| Compound | Space group | Theory | Volume after relaxation with a machine-learning interatomic potential instead of DFT [Å3/atom] | Formation energy from a machine-learning potential on its own relaxed structure without DFT relaxation [eV atom⁻¹] | MLIP energy above competing phases (MLIP-relaxed structure, no DFT relaxation) [meV per atom] |
|---|---|---|---|---|---|
| Mg-Pt-Be compound Mg₃Pt₅Be | #189 | a learned potential, on a structure that the potential relaxed and DFT didn't | 14.46 | -0.703 | 52 |
| scandium telluride (ScTe₃) | #164 | a learned potential, on a structure that the potential relaxed and DFT didn't | 30.21 | -0.765 | 118 |
| lithium silver tungsten oxide (LiAg₃W₂O₈) | #58 | a learned potential, on a structure that the potential relaxed and DFT didn't | 12.65 | -1.616 | 5 |
| Tm-Mg-Ni compound Tm₃Mg₂Ni₆ | #229 | a learned potential, on a structure that the potential relaxed and DFT didn't | 16.35 | -0.339 | 45 |
| Sc3Zr6Ga2Ge6Te | Pmmn | a learned potential, on a structure that the potential relaxed and DFT didn't | 19.31 | -0.885 | 28 |
| strontium palladium gold fluoride (Sr₇Pd₈AuF₄₈) | #2 | a learned potential, on a structure that the potential relaxed and DFT didn't | 14.40 | -2.239 | 40 |
| Zr-Pb compound ZrPb₂ | #70 | a learned potential, on a structure that the potential relaxed and DFT didn't | 24.15 | -0.192 | 47 |
| cesium platinum germanide (CsPt₄Ge₃) | #123 | a learned potential, on a structure that the potential relaxed and DFT didn't | 21.09 | -0.371 | 23 |
| tungsten cobalt silicide (W₁₉Co₂Si₃) | #12 | a learned potential, on a structure that the potential relaxed and DFT didn't | 14.82 | 0.013 | 128 |
| Sc₄N₂SBr | #187 | a learned potential, on a structure that the potential relaxed and DFT didn't | 14.81 | -1.824 | 115 |
| K-Cu-Al compound KCu₈Al₅ | #140 | a learned potential, on a structure that the potential relaxed and DFT didn't | 14.93 | -0.108 | 80 |
| Hf2CN | P63/mmc | a learned potential, on a structure that the potential relaxed and DFT didn't | 12.29 | -1.395 | 182 |
| Ta₂₅InTe₆Se₄ | #75 | a learned potential, on a structure that the potential relaxed and DFT didn't | 21.19 | -0.284 | 43 |
| Hf9AlSi4 | Fmmm | a learned potential, on a structure that the potential relaxed and DFT didn't | 18.52 | -0.692 | 35 |
| NaCa₂BO₄ | #59 | a learned potential, on a structure that the potential relaxed and DFT didn't | 12.60 | -2.887 | 94 |
| Cu3Pb | P4/nmm | a learned potential, on a structure that the potential relaxed and DFT didn't | 16.36 | 0.113 | 113 |
| lanthanum yttrium tin carbide (La₂Y₃Sn₃C) | #193 | a learned potential, on a structure that the potential relaxed and DFT didn't | 26.58 | -0.760 | 98 |
| hafnium zirconium titanium nitride (Hf₂ZrTi₂N₅) | #166 | a learned potential, on a structure that the potential relaxed and DFT didn't | 10.80 | -1.825 | 49 |
| cesium iridium silicide (CsIr₂Si₂) | #139 | a learned potential, on a structure that the potential relaxed and DFT didn't | 23.07 | -0.365 | 174 |
| yttrium niobium oxide (YNb₂O₆) | #62 | a learned potential, on a structure that the potential relaxed and DFT didn't | 12.02 | -3.195 | 57 |
| samarium aluminum vanadium oxide (Sm₃Al₃V₂O₁₂) | #230 | a learned potential, on a structure that the potential relaxed and DFT didn't | 11.60 | -3.428 | 2 |
| Cd₇Zn₂₄InNTe₃₁ | #160 | a learned potential, on a structure that the potential relaxed and DFT didn't | 28.80 | -0.533 | 26 |
| ZnGaIO6 | P321 | a learned potential, on a structure that the potential relaxed and DFT didn't | 10.59 | -1.233 | -21 |
| Rb-Pt-Ga-Sn compound RbPtGa₄Sn₂ | #123 | a learned potential, on a structure that the potential relaxed and DFT didn't | 22.44 | -0.283 | 75 |